Computed values

formula; space group; method; result
NaTl2GaSb2; Ibam; r2SCAN+rVV10; "density 7.15 g/cm^3; ΔE vs. competing phases 52 meV per atom; cohesive energy 2.58 eV atom⁻¹; total DOS at the Fermi energy 0.18 per eV per atom"
SrMnZnAs2; P3m1; r2SCAN; "density 5.21 g/cm^3; ΔE vs. competing phases 8 meV per atom; cohesive energy 3.31 eV atom⁻¹"